DFT results

interstitial O in amorphous Ga-Zn oxide (Ga:Zn = 1:5) (at a site where it rests at charge 0 as a peroxide ion, with O bonded to Zn at 2.01 Å, Zn at 2.05 Å, Zn at 2.08 Å, and O bonded to Zn at 2.00 Å, Zn at 2.14 Å, Fermi level at the conduction band minimum, against ½O2) was studied in HSE (remark: a learned potential made the glass; not checked against measurements, and a related check on crystals missed; one site in one model; includes a lasting rearrangement of the glass), where its charged-state formation energy (q = -2) equals -1.56 eV. a Si dangling bond with three C neighbors and an added F atom near the polar 4H-SiC/SiO₂ interface in model 3 (0.7 Å into the 4H-SiC from interface 1, the Si face, (0001), of 4H-SiC against SiO2) was studied in r²SCAN (remark: one site in one model; the site was built around H, so may be tight; a lower structure may be missing; not checked against measurements), where its binding energy (positive if bound) relative to interstitial F 7.1 Å into the 4H-SiC (Fermi level at the VBM of 4H-SiC) equals 5.89 eV, its binding energy (positive if bound) relative to interstitial F 7.1 Å into the 4H-SiC (Fermi level at mid-gap of 4H-SiC) equals 6.76 eV and its binding energy (positive if bound) relative to interstitial F 7.1 Å into the 4H-SiC (Fermi level at the CBM of 4H-SiC) equals 5.29 eV. An O atom (bonded to 3 Ga; 2.78 Å from the defect) at an O vacancy holding one H (charge +1; as H on metal; the missing O was bonded to 1 In, 1 Ga and 2 Zn; nearest metals Ga at 1.9 Å, In at 2.2 Å, Zn at 2.3 Å, Zn at 2.5 Å and Zn at 3.6 Å) in amorphous InGaZnO4 (cooled at 270 K/ps) was studied in HSE06 on r²SCAN geometries (remark: such values missed their lab check; a learned potential made the glass; includes a lasting rearrangement of the glass), where its ¹⁷O quadrupolar coupling constant C_Q equals 5.29 MHz. Within r²SCAN+rVV10, W(110) with Ag in a quarter of its top layer (remark: the added element's arrangement is assumed) is found to have a first moment of the d-projected DOS of top-layer Ag, relative to the Fermi level of -4.46 eV and a first moment of the d-projected DOS of top-layer W, relative to the Fermi level of 0.01 eV. Within LC-ωPBE-D3(BJ)/SMD//B3LYP-D4 with no outer waters, the aqueous conversion of [AsO2(HO2)(OH)]⁻ (tetrahedral, singlet, ligand bound by 1 O, protonated at O) to [As(HO2)(OH)5]⁻ (octahedral, singlet, ligand bound by 1 O, protonated at O) (balanced by liquid water; ligand, in any protonation state: peroxide) (remark: not checked against measurements) is found to have a ΔG°(25 °C) of 33.8 kJ mol⁻¹. A free-standing 1.07 nm thick (0001) film of Ru (P6₃/mmc) (5 atomic layers, with 7.9 N atoms/nm² adsorbed in an ordered layer on the top face) was studied in PBEsol on rescaled r²SCAN geometries (remark: this method missed its lab check on elements' work functions), where its average work function of the top and bottom surfaces equals 5.53 eV. Within r²SCAN+rVV10, one He atom in vitreous Al₂SiO₅ (at one cell's bottleneck, in a ring of 3 Al, 3 Si and 6 O atoms, centred 1.71 Å from the nearest atom of the undisturbed glass, closest contact He to O 2.24 Å, at the transition state) (remark: a learned potential made the glass) is found to have an ω_harm of the guest (highest mode, fixed host) of 610 1/cm and a guest harm. vib. freq. (2nd highest, glass fixed) of 360 1/cm. Within r²SCAN on r²SCAN+rVV10 geometries, the reaction Si-N + H2 → Si-H + H-N of one molecule with one Si-N bond in vitreous Si₂N₂O (at one 1.88 Å bond picked for a low transition state and for a low product, with the attacked Si bonded to 4 N, and the leaving N to 3 Si at angles of 89° and 156° to the bond) (remark: barely checked against measurements; a learned potential made the glass; probably about 0.2 eV too low, to judge by coupled cluster on molecules) is found to have a transition-state energy relative to the gas-phase molecule and pristine glass of 1.18 eV and a ΔE‡ relative to the molecule's lowest minimum beside the bond of 0.54 eV.